First-principles data

ωB97M-V//PBE0-D3(BJ) predicts that the gas-phase reaction Rh(thd)(CO)2 + NH3 → Rh(NH2)(CO)2 + Hthd (thd: 2,2,6,6-tetramethyl-3,5-heptanedionato) (remark: not checked against measurements) has a reaction enthalpy at 298 K of 159.5 kJ mol⁻¹, a reaction Gibbs free energy at 298 K and 1 bar of 142 kJ mol⁻¹, a reaction Gibbs free energy at 500 K and 1 bar of 129 kJ mol⁻¹ and a reaction Gibbs free energy at 700 K and 1 bar of 116 kJ mol⁻¹.